Calculated properties

formula, symmetry, system, method, result
AuScTe2, "I-42d, No. 122", -, SCAN, calculated energy gap 1.1 eV
W3S2Se2Te2, P3m1, -, evGW@r²SCAN, calculated energy gap 1.1 eV
C5FeSe5, "C2/c, No. 15", -, r²SCAN+rVV10, lattice constant a 13.58 Å; unit-cell parameter b 7.680 Å; c-axis length 11.34 Å; ρ_calc 3.135 g/cm^3; mean nearest-neighbor separation 1.692 Å; lattice angle β of the conventional cell 113.8 °
ScU3Cu8Si8, "I4mm, No. 107", +4.5% biaxial strain in the (001) plane, r²SCAN, calculated energy gap 0.0 eV